Simulation summary

compound; symmetry; case; functional; result
Cu2NiZn; P4/mmm; (001)-plane biaxial strain: +1%; GGA-PBE; "density of states within about 0.2 eV of the Fermi level 0.279 states/eV per atom; mean Fermi velocity 6.468 10⁵ m/s"
Pb2Pd; I4/mcm; (001)-plane biaxial strain: +3%; LDA; density of states within about 0.2 eV of the Fermi level 0.540 states/eV per atom